Zr₄Fe₂In₅ in No. 10; r2SCAN; plasma frequency 3.08 eV; √⟨v_F²⟩ 4.08 ×10⁵ m/s; ρ_0 × λ 23.0 ×10⁻¹⁶ Ω m²; lowest Drude plasma frequency 2.17 eV; maximum plasma frequency 4.09 eV; resistivity × MFP along the best axis 14.1 ×10⁻¹⁶ Ω m²
Sr₃Ta₅O₁₅ in No. 127; r2SCAN; plasma frequency 2.21 eV; √⟨v_F²⟩ 4.67 ×10⁵ m/s; ρ_0 × λ 49.3 ×10⁻¹⁶ Ω m²; lowest Drude plasma frequency 1.22 eV; maximum plasma frequency 3.42 eV; resistivity × MFP along the best axis 21.8 ×10⁻¹⁶ Ω m²
Ba2Ga5Ge3 in P-4m2; r2SCAN; plasma frequency 4.80 eV; √⟨v_F²⟩ 8.98 ×10⁵ m/s; ρ_0 × λ 20.5 ×10⁻¹⁶ Ω m²; lowest Drude plasma frequency 0.99 eV; maximum plasma frequency 5.84 eV; resistivity × MFP along the best axis 14.0 ×10⁻¹⁶ Ω m²
Cu₂PtGa in No. 216; r2SCAN; plasma frequency 8.35 eV; √⟨v_F²⟩ 10.7 ×10⁵ m/s; ρ_0 × λ 7.55 ×10⁻¹⁶ Ω m²